DFT results

Rh4NbSi2 [P4_2/mnm]
functional: r2SCAN
calculated band gap: 0.00 eV

GaFe2Y2Ge2Si [P1]
functional: r2SCAN
calculated band gap: 0.00 eV

ScSiO2N [Pna21]
functional: r2SCAN
calculated band gap: 4.03 eV

Sn2CrO6 [Pmn2_1]
functional: r²SCAN+U+rVV10
calculated band gap: 0.00 eV